tetragonal Br2H4InN (space group P-4m2, #115) by r2SCAN+rVV10 -> calculated band gap 1.29 eV
monoclinic NaHS·H2O (space group C2/m, #12) by rev-vdW-DF2 -> magnetic moment 0.00 μB per atom
orthorhombic BaHfPdS3 (space group Cmcm, #63) by r2SCAN -> electronic permittivity 10.07, lowest optical vibration -76 cm⁻¹, highest vibration at Γ, with the longitudinal shift 326 cm⁻¹, largest principal refractive index 3.41, mean Born charge of Pd -1.78 e
cubic CaSn3 (space group Pm-3m, #221) by r2SCAN -> density 6.17 g/cm³, energy above competing phases 52 meV/atom, cohesive energy 3.30 eV/atom, states at Fermi level 0.22 per eV per atom; vs observed: density = 5.989 g/cm³ (298 K)